1. Ru5Co3 [P3m1], (11-20) surface, 6.6 Å film: r2SCAN (remark: doubtful) surface energy 2.9 J/m2
2. Nb4W5 [#139], (100) surface, d_slab = 9.6 Å: r2SCAN surface energy 3.8 J/m2
3. elpasolite-type Cs2NaAlF6, (110) surface, d_slab = 12.1 Å: PBEsol surface energy 0.4 J/m2
4. SnGeO4 [#47], (100) surface, d_slab = 7.6 Å: HISS (remark: doubtful: it includes the strain energy of another functional's geometry) surface energy 2.0 J/m2